Cs2Cd3Te4 (Ibam) by r2SCAN+rVV10 -> energy released on O$_2$ uptake 3.63 eV per molecule, O$_2$ mass uptake (step 1) 17.2 %